DFT results

Pu<sub>2</sub>TlCl<sub>6</sub> (space group C2/m, No. 12) was studied in r2SCAN+U, where its ⟨q<sub>Bader</sub>⟩(Tl) equals 0.80 e, its ⟨q<sub>Bader</sub>⟩(Pu) equals 1.84 e and its ⟨q<sub>Bader</sub>⟩(Cl) equals -0.75 e.
Within r²SCAN, Ga<sub>3</sub>MgSr (space group I-4m2, No. 119) is found to have a mean imaginary part of the interband dielectric function from 800 to 2500 nm of 22.